1. MoO3* → MoO2* + O* on Mo(110): r²SCAN+rVV10//rev-vdW-DF2 (remark: the same calculation in rev-vdW-DF2 missed its lab check) ETS − EIS, with the adsorbed reactant as initial state 0.20 eV, apparent activation energy relative to the gas-phase reactant -6.51 eV
2. HCO(a) → CH(a) + O(a) on the Si-terminated (112) face of the tetragonal polymorph of WSi2: optB88-vdW//rev-vdW-DF2 (remark: the same calculation in rev-vdW-DF2 missed its lab check) ETS − EIS, with the adsorbed reactant as initial state 0.80 eV
3. the reaction AlFI3* → AlI3* + F* on Al/Ir-terminated IrAl(110): RPBE//rev-vdW-DF2 (remark: a bond is so stretched that an adsorbate may be little more than its pieces; the barrier may be far too high, as the path may not begin at the reactant's lowest pose; only an estimate, as no saddle converged) ETS − EIS, with the adsorbed reactant as initial state 1.74 eV
4. formation of CH* and adsorbed atomic carbon from CHC* on silicon-terminated IrSi(011) in the b < a < c cell setting: rev-vdW-DF2 (remark: this method missed its lab check; the barrier may be too low, as DFT didn't follow the whole path) ETS − EIS, with the adsorbed reactant as initial state 2.50 eV
5. *CH3N → *CH2N + *H on RuAl(100) (Al-terminated): RPBE//rev-vdW-DF2 ETS − EIS, with the adsorbed reactant as initial state 0.45 eV
6. MoO2I2* → MoOI2* + O* on the Si-terminated (10-11) surface of hexagonal MoSi2: r²SCAN+rVV10//rev-vdW-DF2 (remark: the same calculation in rev-vdW-DF2 missed its lab check; it probably has a faster way to split) ETS − EIS, with the adsorbed reactant as initial state 0.78 eV, apparent activation energy relative to the gas-phase reactant -3.29 eV
7. splitting of BH2OC(CH3)(CHC(CH3)(O))* on Rh(211) into co-product adsorbates acetylacetonate (acac*) and BH2*, acac: acetylacetonate: RPBE//rev-vdW-DF2 ETS − EIS, with the adsorbed reactant as initial state 0.69 eV, apparent activation energy relative to the gas-phase reactant 0.23 eV
8. Ta(NH)F4* → TaNF4* + H* on the N-terminated ε-TaN(10-11) surface: rev-vdW-DF2 (remark: this method missed its lab check) ETS − EIS, with the adsorbed reactant as initial state 0.95 eV
9. SiF2N(CH3)2* → N(CH3)2* + SiF2* on Si-terminated C54-TiSi2(111): rev-vdW-DF2 (remark: this method missed its lab check) ETS − EIS, with the adsorbed reactant as initial state 0.82 eV
10. the reaction cyclo[C(CH2CH3)CH(O)CHCHCHCH]* → cyclo[C(CH2CH2)CH(O)CHCHCHCH]* + H* on Ru(10-11): optB88-vdW//rev-vdW-DF2 (remark: the same calculation in rev-vdW-DF2 missed its lab check) ETS − EIS, with the adsorbed reactant as initial state 0.65 eV
11. surface reaction CH3NHC* → CH3NC* + H* on the Si-terminated MnP-type RhSi(011) surface (axes b < a < c): r²SCAN+rVV10//rev-vdW-DF2 (remark: the same calculation in rev-vdW-DF2 missed its lab check) ETS − EIS, with the adsorbed reactant as initial state 1.11 eV
12. surface dissociation step AlCl2* + * → AlCl* + Cl* on Al/Co-terminated CoAl(110): r²SCAN+rVV10//rev-vdW-DF2 (remark: the same calculation in rev-vdW-DF2 missed its lab check; the slab's lower magnetic state isn't used) ETS − EIS, with the adsorbed reactant as initial state 0.22 eV
13. *Al(C2H5)2F → *Al(C2H5)2 + *F on Al3Ti(110) (Al-terminated): rev-vdW-DF2 (remark: this method missed its lab check) ETS − EIS, with the adsorbed reactant as initial state 0.52 eV, apparent activation energy relative to the gas-phase reactant -0.87 eV
14. the reaction CH3NCH* → CH3NC* + H* on Cu(111): r²SCAN+rVV10//rev-vdW-DF2 (remark: the same calculation in rev-vdW-DF2 missed its lab check) ETS − EIS, with the adsorbed reactant as initial state 0.98 eV
15. *Mo(NH3)Br4 → *Mo(HBr)(NH2)Br3 on β-Mo2N(001) (Mo/N termination): RPBE//rev-vdW-DF2 ETS − EIS, with the adsorbed reactant as initial state 1.45 eV
16. reaction SiHI2* → SiI2* + H* on Si-terminated ZrSi2(021) (axes c < a < b): RPBE//rev-vdW-DF2 ETS − EIS, with the adsorbed reactant as initial state 0.52 eV
17. reaction N2H4* → 2 NH2* on Ir(111) precovered with 1.2 (MeCp) per nm², surface cell area 1.61 nm²: optB88-vdW//rev-vdW-DF2 (remark: the same calculation in rev-vdW-DF2 missed its lab check on clean surfaces' barriers) ETS − EIS, with the adsorbed reactant as initial state 0.30 eV, reverse reaction barrier with respect to separately adsorbed products 1.39 eV
18. reaction Al(iPr-amd)I* → Al(iPr-amd)* + I* on Al/Ni-terminated NiAl(110), iPr-amd: N,N'-diisopropylacetamidinate: r²SCAN+rVV10//rev-vdW-DF2 (remark: the same calculation in rev-vdW-DF2 missed its lab check; a bond is so stretched that an adsorbate may be little more than its pieces) ETS − EIS, with the adsorbed reactant as initial state 0.22 eV
19. CH3C(CH2)NCHC_ad → CH2C(CH2)NCHC_ad + H_ad on δ-Ni2Si (100) (Ni-terminated, axes b < a < c): optB88-vdW//rev-vdW-DF2 (remark: the same calculation in rev-vdW-DF2 missed its lab check; the surface itself rearranges) ETS − EIS, with the adsorbed reactant as initial state 0.98 eV
20. SiH2CH3* dissociation to SiHCH3* + H* over the Ru/Si-terminated CsCl-type RuSi(110) slab: optB88-vdW//rev-vdW-DF2 (remark: the same calculation in rev-vdW-DF2 missed its lab check) ETS − EIS, with the adsorbed reactant as initial state 0.68 eV
21. the reaction NH3* → NH2* + H* on Ni(111): rev-vdW-DF2 (remark: this method missed its lab check) ETS − EIS, with the adsorbed reactant as initial state 1.26 eV, apparent activation energy relative to the gas-phase reactant 0.28 eV
22. reaction Ti(N(CH3)2)2(NH2)Cl2* → Ti(N(CH3)2)2Cl2* + NH2* on N/Ti-terminated TiN(100): optB88-vdW//rev-vdW-DF2 (remark: the same calculation in rev-vdW-DF2 missed its lab check) ETS − EIS, with the adsorbed reactant as initial state 1.13 eV
23. the reaction SiH3SiHSiH3* → SiH3SiH* + SiH3* on Si-terminated NbSi2(10-12): optB88-vdW//rev-vdW-DF2 (remark: the same calculation in rev-vdW-DF2 missed its lab check) ETS − EIS, with the adsorbed reactant as initial state 0.15 eV
24. surface reaction TaBr(ads) → Ta(ads) + Br(ads) on Al-terminated Al3Ta(110): rev-vdW-DF2 (remark: this method missed its lab check) ETS − EIS, with the adsorbed reactant as initial state 0.88 eV
25. the reaction Al(CH3CH(CH2)CH3)(hfac)* → Al(hfac)* + CH3CH(CH2)CH3* on Al-terminated θ-CuAl2(001), hfac: hexafluoroacetylacetonate: RPBE//rev-vdW-DF2 ETS − EIS, with the adsorbed reactant as initial state 1.06 eV
26. CH2C(CH2)O* → CH2C(CH)O* + H* on Pt(111): RPBE//rev-vdW-DF2 ETS − EIS, with the adsorbed reactant as initial state 0.82 eV
27. reaction C2H6* → 2 CH3* on Al-terminated γ-TiAl(110): RPBE//rev-vdW-DF2 ETS − EIS, with the adsorbed reactant as initial state 3.06 eV, apparent activation energy relative to the gas-phase reactant 3.13 eV
28. the reaction C2H4* → CH2CH* + H* on Si-terminated CoSi2(111): optB88-vdW//rev-vdW-DF2 (remark: the same calculation in rev-vdW-DF2 missed its lab check) ETS − EIS, with the adsorbed reactant as initial state 0.92 eV, apparent activation energy relative to the gas-phase reactant 0.30 eV
29. reaction Si2H6* → 2 SiH3* on Ni/Si-terminated NiSi(111) precovered with 2.6 Si per nm², surface cell area 1.16 nm²: r²SCAN+rVV10//rev-vdW-DF2 (remark: the same calculation in rev-vdW-DF2 missed its lab check on clean surfaces' barriers) ETS − EIS, with the adsorbed reactant as initial state 0.62 eV, reverse reaction barrier with respect to separately adsorbed products 1.76 eV, apparent activation energy relative to the gas-phase reactant 0.25 eV
30. *MoOI → *MoI + *O on Mo3Si(110) (Si-terminated): optB88-vdW//rev-vdW-DF2 (remark: the same calculation in rev-vdW-DF2 missed its lab check) ETS − EIS, with the adsorbed reactant as initial state 0.96 eV